* reaction Rh(MeCp)(chd)* → Rh(MeCp)* + chd* on Rh(100), chd: 1,3-cyclohexadiene: rev-vdW-DF2 (remark: this method puts whole depositions too far uphill; an adsorbed state has a lower form, perhaps behind a barrier; a ligand is bound by another atom than usual; an adsorbate's ring lies on the surface, and has nearly left its metal) ΔrE for separately adsorbed species -2.88 eV
* splitting of surface-bound N₂H₄ into 2 surface-bound NH₂ fragments on the (111) face of iridium already carrying 2.9 CH₂CHCH₂ per square nanometer, 1.03 nm² surface supercell: optB88-vdW//rev-vdW-DF2 (remark: not checked against measurements) ΔrE for separately adsorbed species -1.25 eV
* RuCl₂(CO)₃* + AlCl₃* → RuCl(CO)₃* + AlCl₄* step on the (110) surface of RuAl with mixed Al/Ru termination: r2SCAN+rVV10//rev-vdW-DF2 (remark: this method puts whole depositions too far uphill; the slab's lower magnetic state isn't used) ΔrE for separately adsorbed species -0.19 eV
* reaction Al(CH₃)* → Al* + CH₃* on Al-terminated NiAl(100): r2SCAN+rVV10//rev-vdW-DF2 (remark: this method puts whole depositions too far uphill) ΔrE for separately adsorbed species -0.27 eV